Computed values

We ran HSE06 on r²SCAN geometries on an O atom (bonded to 2 In, 1 Ga and 1 Zn; 3.30 Å from the defect) at an O vacancy (charge +2; the missing O was bonded to 2 Ga and 1 Zn; nearest metals Ga at 2.3 Å, Zn at 2.4 Å, Ga at 2.4 Å, Ga at 3.1 Å and In at 3.5 Å) in amorphous InGaZnO4 (remark: such values missed their lab check; a learned potential made the glass; the sign means little, as η is near 1) and found that its ¹⁷O C_Q is -1.89 MHz.
When an O atom (bonded to 3 In and 1 Ga at 1.99 to 2.21 Å) in a-In-Ga-O (cation ratio In:Ga = 3:1) (defect-free quenched configuration #1) is calculated with HSE06 on r²SCAN geometries (remark: such values missed their lab check; a learned potential made the glass), the ¹⁷O C_Q is -2.11 MHz.
When an O atom (bonded to 3 In and 1 Ga at 1.83 to 2.58 Å) in a-InGaZnO (In:Ga:Zn = 2:1:1) (defect-free quenched configuration #5) is calculated with LAK on r²SCAN geometries (remark: such values missed their lab check; a learned potential made the glass), the ¹⁷O C_Q is 3.43 MHz.
We ran r²SCAN with semicore states on an O atom (bonded to 1 In and 3 Zn at 1.93 to 2.45 Å) in a-In-Zn-O (cation ratio In:Zn = 2:1) (defect-free quenched configuration #1) (remark: such values missed their lab check; a learned potential made the glass) and found that its ¹⁷O C_Q is -1.54 MHz.
We ran r²SCAN with semicore states on an O atom (bonded to 1 In and 3 Zn at 1.97 to 2.10 Å) in a-InGaZnO (In:Ga:Zn = 1:3:6) (defect-free quenched configuration #1) (remark: such values missed their lab check; a learned potential made the glass; the sign means little, as η is near 1) and found that its ¹⁷O C_Q is -2.30 MHz.
We ran HSE06 on r²SCAN geometries on an O atom (bonded to 1 In, 1 Ga and 2 Zn; 2.81 Å from the defect) at an O vacancy holding two H (charge +2; as one H on metal and a hydroxyl; the missing O was bonded to 3 In and 1 Zn; nearest metals Zn at 1.9 Å, In at 2.0 Å, In at 2.3 Å, In at 2.9 Å and Zn at 3.7 Å) in a-InGaZnO (In:Ga:Zn = 1:1:2) (remark: such values missed their lab check; a learned potential made the glass) and found that its ¹⁷O C_Q is -2.46 MHz.
When an O atom (bonded to 3 Ga and 1 Zn at 1.90 to 2.04 Å) in a-InGaZnO (In:Ga:Zn = 1:3:2) (defect-free quenched configuration #1) is calculated with r²SCAN with semicore states (remark: such values missed their lab check; a learned potential made the glass), the ¹⁷O C_Q is -1.08 MHz.
We ran r²SCAN with semicore states on an O atom (bonded to 3 Zn at 1.90 to 1.94 Å) in a-InGaZnO (In:Ga:Zn = 2:1:2) (defect-free quenched configuration #3) (remark: such values missed their lab check; a learned potential made the glass) and found that its ¹⁷O C_Q is 2.92 MHz.
When an O atom (bonded to 1 In and 2 Ga; 3.85 Å from the defect) at interstitial H (charge +1; as a hydroxyl; nearest metals Zn at 2.5 Å, Zn at 2.7 Å, Ga at 2.8 Å, In at 2.8 Å and In at 2.9 Å) in a-InGaZnO (In:Ga:Zn = 2:2:1) is calculated with HSE06 on r²SCAN geometries (remark: such values missed their lab check; a learned potential made the glass), the ¹⁷O C_Q is 5.35 MHz.
We ran HSE06 on r²SCAN geometries on an O atom (bonded to 2 In and 1 Ga; 3.48 Å from the defect) at an O vacancy (charge 0; the missing O was bonded to 2 In and 2 Zn; nearest metals Zn at 1.7 Å, In at 2.0 Å, Zn at 2.3 Å, In at 2.5 Å and In at 3.2 Å) in a-InGaZnO (In:Ga:Zn = 3:1:2) (remark: such values missed their lab check; a learned potential made the glass; it may ionize in a larger cell) and found that its ¹⁷O C_Q is 5.75 MHz.
We ran r²SCAN with semicore states on an O atom (bonded to 4 Zn at 1.92 to 1.95 Å) in a-Ga-Zn-O (cation ratio Ga:Zn = 1:5) (defect-free quenched configuration #2) (remark: such values missed their lab check; a learned potential made the glass) and found that its ¹⁷O C_Q is 2.28 MHz.
When an O atom (of a hydroxyl; neighbours Zn at 2.01 Å (which has 4 O), Zn at 2.08 Å (5 O), In at 2.25 Å (5 O); H at 0.991 Å; 0.99 Å from the defect) at interstitial H (charge +1; as a hydroxyl; nearest metals Zn at 2.4 Å, In at 2.8 Å, Zn at 2.8 Å, Zn at 2.8 Å and In at 2.9 Å) in amorphous In-Zn oxide (In:Zn = 1:5) is calculated with LAK on r²SCAN geometries (remark: such values missed their lab check; a learned potential made the glass; includes a lasting rearrangement of the glass), the ¹⁷O C_Q is -4.82 MHz and the η (EFG) is 0.25.
We ran r²SCAN on an O atom (bonded to 2 Ga and 1 Zn; to 3 Ga and 1 Zn without the defect; 2.42 Å from the defect) at interstitial H (charge +1; as a hydroxyl; nearest metals Ga at 2.5 Å, Ga at 2.5 Å, Zn at 2.5 Å, Zn at 2.5 Å and Ga at 2.6 Å) in a-Ga-Zn-O (cation ratio Ga:Zn = 5:1) (remark: such values missed their lab check; a learned potential made the glass; includes a lasting rearrangement of the glass) and found that its ¹⁷O C_Q is 4.87 MHz and its η (EFG) is 0.21.
When an O atom (bonded to 3 In and 1 Zn; 3.56 Å from the defect) at interstitial H (charge +1; as a hydroxyl; nearest metals In at 2.5 Å, In at 2.5 Å, In at 3.0 Å, In at 3.0 Å and In at 3.0 Å) in a-InGaZnO (In:Ga:Zn = 5:1:3) is calculated with HSE06 on r²SCAN geometries (remark: such values missed their lab check; a learned potential made the glass), the ¹⁷O C_Q is 2.81 MHz.
We ran LAK on r²SCAN geometries on an O atom (bonded to 1 In and 2 Ga; 3.22 Å from the defect) (the lower in coupling of 2 such) at an O vacancy holding one H (charge +1; as H on metal; the missing O was bonded to 1 In and 2 Ga; nearest metals Ga at 1.9 Å, Ga at 2.0 Å, In at 2.3 Å, In at 3.3 Å and Ga at 3.5 Å) in amorphous In-Ga oxide (In:Ga = 1:2) (remark: such values missed their lab check; a learned potential made the glass) and found that its ¹⁷O C_Q is -5.18 MHz.
We ran r²SCAN on an O atom (bonded to 1 In and 3 Zn; to 3 Zn without the defect; 2.62 Å from the defect) at interstitial H (charge -1; as H on metal; nearest metals Zn at 1.7 Å, In at 2.0 Å, In at 2.6 Å, Zn at 3.0 Å and Ga at 3.1 Å) in a-InGaZnO (In:Ga:Zn = 5:1:6) (remark: such values missed their lab check; a learned potential made the glass; usually not the lowest form at this charge) and found that its ¹⁷O C_Q is -1.57 MHz and its η (EFG) is 0.88.